DFT results

formula & symmetry & system & method & remark & result \\
\hline
Si(100)-(2×1), with one Br on each dimer atom & - & etch step (*Si)2SiBr2 + Br2(g) → (*Si)SiBr3 + *SiBr (Br2 breaking the Si-Si back bond; once the site has reacted with 1 Br2), 1.18 nm² cell & r2SCAN+rVV10 & this method missed its lab check on barriers; a higher saddle may lie on the way; a lower path may exist; includes the strain of a crowded layer; one ligand starts as a bridge to another atom; other bonds change too; the saddle covers only a later part of the step & activation barrier (from the adsorbed state) 1.48 eV; transition-state energy (relative to the separated reactants) 1.16 eV; overall barrier (largest rise from any state to a later one) 1.48 eV \\
hexagonal La₂O₃ & - & Sb_La defect, net spin 1 μB at charge -1 and 0 μB at charge -2, in a metastable form at charge -2 & HISS & one charge is never the lowest (negative U); this method missed its lab check & transition level above valence band (-1/-2) 4.33 eV; transition level below conduction band (-1/-2) 1.56 eV \\
monoclinic ZrO2 & P21/c & C on O's site next to Si on Zr's site, charge +3, spin 1/2, on the O site with 3 Zr at a mean 2.09 Å, about C1 symmetry & PBEsol on HSE06 geometries & - & net spin on all the C atoms 0.48 electrons; net spin on all the O atoms 0.33 electrons; net spin on all the Si atoms 0.02 electrons; net spin on all the Zr atoms 0.17 electrons \\
a-Ga-Zn-O (cation ratio Ga:Zn = 1:2) & - & Zn atom (neighbours O at 1.90, 1.95 and 2.06 Å; H at 1.66 Å; nearest metal Zn at 2.92 Å; 1.66 Å from the defect) at interstitial H (charge -1; as H on metal; nearest metals Zn at 1.7 Å, Ga at 1.7 Å, Zn at 2.7 Å, Zn at 3.0 Å and Zn at 3.1 Å) & LAK on r2SCAN geometries & such values missed their lab check; a learned potential made the glass; usually not the lowest form at this charge; the sign means little, as η is near 1 & quadrupole coupling C_Q of ⁶⁷Zn 16.1 MHz; field-gradient asymmetry η 0.99 \\
AlN (aluminum nitride) & - & Ti_Al–Zn_Al center, charge -1, spin 1/2, about Cs symmetry, nucleus: Zn with 4 N at 2.00 to 2.05 Å, part of the defect, 2.95 Å from the atom with the most spin & r2SCAN on HSE06 geometries & - & quadrupole coupling eQVzz/h of ⁶⁷Zn 9.91 MHz; net spin on the atom (in its Voronoi cell) 0.003 electrons \\
WCl₆* → WCl₅* + Cl* on Si-terminated tetragonal WSi₂(112) with 14.5 preadsorbed Si atoms/nm² & - & 1.24 nm² cell & harmonic transition-state theory on rev-vdW-DF2 & this method missed its lab check on clean surfaces' barriers; the layer rearranges into a lower form than its reference; the search may have missed a lower arrangement of the layer & log10 of the reaction probability per collision from the gas (300 °C) 0.0 \\
[CrO₃(C₂H₅NO₂)]⁰(aq) & - & tetrahedral, singlet, ligand bound by 1 carboxyl O, protonated at amine N; ligand, in any protonation state: glycinate & ωB97M-V/SMD//B3LYP-D4 with 12 explicit outer waters & - & total intrinsic atomic orbital charge on the outer waters 0.03 e \\
TiSi₂O₆ with an amorphous structure & - & reaction Si-O + H2O → Si-OH + H-O of one molecule with one Si-O bond, at one 1.61 Å bond picked as typical, with the attacked Si bonded to 4 O, and the leaving O to 1 Si and 1 Ti at an angle of 139° to the bond & r2SCAN+rVV10 & barely checked against measurements; a learned potential made the glass; other bonds change too; probably about 0.2 eV too low, to judge by coupled cluster on molecules; the search is unsure in glasses with a metal; the attacked bond doesn't fully break; a higher saddle may lie on the way & activation barrier (from the molecule's lowest state beside the bond) 1.35 eV \\
bare TiO₂(110) in the rutile structure & - & ordered monolayer of the thiol C6H6S (R-SH → RS* + H*, R = phenyl, H* on a surface anion), 2.61 molecules per nm², 1 per cell & r2SCAN+rVV10 on rev-vdW-DF2 geometries & not checked against measurements; sensitive to the slab's thickness & reaction energy per molecule (from the uncoated surface and the gas, negative if favourable) -1.25 eV \\
alpha-Al₂O₃ & - & Cl_O–N_O center, in its lowest form at each charge & r²SCAN & its two charges lie on unlike sites or axes; not checked against measurements & transition level above valence band (+1/0) 1.91 eV; pressure coefficient of the transition level's height above the valence band (+1/0) 1 meV/GPa; pressure coefficient of the transition level's depth below the conduction band (+1/0) 48 meV/GPa \\
single Ta adatom at a close-packed step of Pt(100) & - & - & r2SCAN+rVV10 & the adatom is metastable, as it's lower once it enters or rearranges the surface & distance to the nearest Pt atom (at the step's foot) 2.48 Å; Bader charge (at the step's foot) 1.66 e; magnitude of its Hirshfeld spin moment (at the step's foot) 0.00 μB \\
reaction 3 Al(CH3CH(CH2)CH3)3(g) + 2 NiCp(NO)(g) → Ni2Al3(s) + 2 CpH(g) + 9 CH3C(CH2)CH3(g) + 7/2 H2(g) + 2 NO(g) & - & - & RPBE//rev-vdW-DF2 & this method missed its lab check, putting depositions too far uphill & electronic reaction energy 3.15 eV; reaction free energy with each gas at 1 bar (200 °C) -6.29 eV; reaction free energy with each gas at 1 bar (300 °C) -8.00 eV; reaction free energy with each gas at 1 bar (400 °C) -9.70 eV \\
formation of IrH(CH₃)Cl(CO)₂ from IrCl(CO)₂ and CH₄ by gas-phase oxidative addition & - & - & transition-state theory with Eckart tunneling on PW6B95-D3(BJ)//ωB97X-D3(BJ) & the same calculation in ωB97M-V missed its lab check on rates; may be far slower at low pressure & log10 of the rate constant in cm³ molecule⁻¹ s⁻¹ (100 °C, high-pressure limit) -19.4; log10 of the rate constant in cm³ molecule⁻¹ s⁻¹ (200 °C, high-pressure limit) -18.0; log10 of the rate constant in cm³ molecule⁻¹ s⁻¹ (300 °C, high-pressure limit) -17.0; log10 of the rate constant in cm³ molecule⁻¹ s⁻¹ (400 °C, high-pressure limit) -16.3 \\
heavily doped GaP (F-43m) with 3.12% substitution of Ga by Sn ([Sn] = 7.7×10²⁰ cm⁻³) & - & periodic array of neutral dopants, at the undoped r2SCAN lattice, no spin-orbit coupling & r²SCAN & not checked against measurements; the sampled k-points may miss some valleys & Fermi level above the conduction band edge 0.208 eV \\
4H-CSi & P6₃mc, No. 186 & Ta_C defect, 4H polytype, quasi-cubic (k) C site, charge +2, 1 unpaired electron, Ta relaxed off the site, no free-carrier scattering, 1e20 defects/cm³, averaged over directions & PBEsol (partly with r2SCAN force constants) + T-matrix and Boltzmann transport & the same calculation in r2SCAN missed its lab check on dopants that give free carriers; the defect's scattering is probably a little low; leaves out scattering by the defect's spin or reorientation; from a small supercell, whose images affect the defect strongly & lattice thermal conductivity at 300 K (free paths limited by boundaries to 20 nm) 19.3 W/(m K); lattice thermal conductivity at 300 K (free paths limited by boundaries to 100 nm) 32.9 W/(m K); lattice thermal conductivity at 300 K (free paths limited by boundaries to 1000 nm) 44.7 W/(m K) \\
GeS₂ with an amorphous structure & - & reaction S-S + HCl → S-Cl + H-S of one molecule with one S-S bond, mean over 3 typical bonds & PBE0-D3(BJ) on r2SCAN+rVV10 geometries & the same calculation in r2SCAN+rVV10 missed its lab check on reaction energies; a learned potential made the glass; many such bonds gave no path & reaction energy (from the free gas and the empty glass, negative if favourable) 0.47 eV \\